| Compound | Symmetry | Case | Theory | Remark | Result |
|---|---|---|---|---|---|
| Cd5S3Te2 | I-4m2 | -2.25% uniaxial strain along [001] | r2SCAN | without LO-TO splitting | highest optical phonon frequency at Γ 269 cm^-1 |
| O3 Ra1 Ti1 | Pm-3m | - | r2SCAN+D3(BJ) | - | relative permittivity εr (electronic contribution, averaged over directions) 6.213; mean long-wavelength refractive index 2.493; extraordinary minus ordinary refractive index 0.000 |
| Ba1 P2 Ta1 | R-3m | - | HSE06 | - | volume per atom 22 Å^3/atom |
| Al1 Hf1 Y1 | P4/nmm | - | MACE-MPA-0 (machine-learned potential) | - | minimum optical phonon frequency ω_min at the Γ point (imaginary modes negative) 69.33 cm^-1 |
| Co1 Ga1 S1 | Pmn21 | - | PET-OMat-S (machine-learned potential) | - | ΔEf -0.4 eV/atom |
| Si2TeS3 | C2 | - | r2SCAN | - | reciprocal of the direction-averaged inverse hole effective mass 1.685 m_0; highest phonon frequency at q = 0 for the cell used in the calculation 523.7 cm^-1; E_mix (ref. SiS2 and SiTe2, both I-42d) 32.13 meV atom⁻¹ |
| Nb3 Ta2 V1 | R-3m | - | PBEsol | - | average DOS within approximately ±0.4 eV of the Fermi level 1.009 states/eV per atom; G_Hill 60.17 GPa; E_Hill 163.8 GPa; highest phonon frequency at q = 0 for the cell used in the calculation 370.2 cm^-1; E_mix (ref. TaV2 and TaNb2, both Fd-3m) 19.82 meV atom⁻¹; ν (Hill average) 0.361 |
| Ag1 In1 Se4 Zn2 | I-42m | - | HSE06 | - | theoretical band gap Eg 1.5 eV |
| Hf1 Hg1 Pd1 | P4/nmm | - | optB88-vdW | - | average DOS within approximately ±0.2 eV of the Fermi level 0.499 states/eV per atom |
| Rh2AgZn3 | P4/mmm | - | MS2 | - | ΔEf -0.3 eV/atom |
| Cd1 Hg2 S1 Se1 Te1 | P21 | - | PBEsol | without LO-TO splitting | highest optical phonon frequency at Γ 265 cm^-1 |
| Al2Ga2TeSe2S | Pm | - | MS2 | - | theoretical band gap Eg 1.4 eV |